First-principles data

Within r²SCAN, Sn2Fe4NbHf (P4/mmm) is found to have a maximum local magnetic moment of 2.12 μ_B, a μ_0M_s of 0.00 T, an absolute spin polarisation at the Fermi level of 0.00 % and a magnetic energy difference ΔE = E_other − E_FM (lowest-energy other order) of -145 meV per magnetic atom.
YMnInO5 (Pnma) was studied in r2SCAN+U, where its maximum local magnetic moment equals 2.64 μ_B, its μ_0M_s equals 0.00 T and its magnetic energy difference ΔE = E_other − E_FM (lowest-energy other order) equals -3 meV per magnetic atom.
CoNi4PdB2 (Pmn21) was studied in GGA-PBEsol, where its maximum local magnetic moment equals 1.08 μ_B, its μ_0M_s equals 0.00 T, its absolute spin polarisation at the Fermi level equals 0.00 % and its magnetic energy difference ΔE = E_other − E_FM (lowest-energy other order) equals -6 meV per magnetic atom.
Hf2NiO5 (P-1) was studied in r2SCAN+U, where its maximum local magnetic moment equals 1.71 μ_B, its μ_0M_s equals 0.00 T and its magnetic energy difference ΔE = E_other − E_FM (lowest-energy other order) equals -2 meV per magnetic atom.